Calculated properties

Formula; Space group; Functional; CIELAB lightness L*; a* (CIELAB colour); Colour coordinate b*; Metric chroma C*_ab
TaRuSi; Ima2; r2SCAN; 79; -3; 3; 4
HfAuIn2; P4/mmm; r2SCAN; 80; 0.00; 1; 1
Ca2Cu3Ga2; C2/m; r2SCAN; 81; 1; 7; 7
KTlAgCl4; Cmcm; r2SCAN+rVV10; 26; 18; -5; 19
SmRu2Ge2; I4/mmm; r2SCAN; 73; 1; 6; 6
Ti3VN; Pm-3m; r2SCAN; 76; 1; -1; 2
PtIrSe4; P2/m; r2SCAN+rVV10; 73; 0.00; -1; 1
La4Y3; I4/mmm; r2SCAN; 83; -1; -2; 2
Zr4GaC2As; P-6m2; r2SCAN; 72; 1; 1; 1
V2Ni6Ir; C2/m; r2SCAN; 86; -1; 0.00; 1
NbCo8; I4/mmm; r2SCAN; 82; 1; 0.00; 1
Rh5BeGa4; P4/mmm; r2SCAN; 74; 0.00; -1; 1
V2Ru3Rh3; Pmmm; r2SCAN; 89; -1; -1; 2
Ru2AlAs; P4/mmm; r2SCAN; 77; 0.00; -5; 5
CuNbS3; Cmcm; r2SCAN; 72; -1; -1; 1
Sc2PtAg; P4/mmm; r2SCAN; 71; 9; 26; 28
ScRhIn; Cmcm; r2SCAN; 76; 4; 3; 5
Rh4In3Ga; P4/mmm; r2SCAN; 75; 0.00; 2; 2
Y4Pt3Ga; Pmm2; r2SCAN; 73; 2; -1; 3
YPd9Ag2; P4/mmm; r2SCAN; 80; 4; 3; 5
perovskite-type DyRh3B; -; r2SCAN; 79; 3; -7; 8
YPt4In4; P6_3/mmc; r2SCAN; 77; 2; 9; 10
Nb4AuB2S; P-6m2; r2SCAN; 72; 7; -5; 8
YPtAl4; Cmcm; r2SCAN; 80; 2; 0.00; 2